DFT results

At the rVV10 level, a 2D form of tetragonal Bi₂Cu₂O₂SSe (P4mm) (layer count 1) (remark: doubtful) shows a work function Φ of 5.85 eV.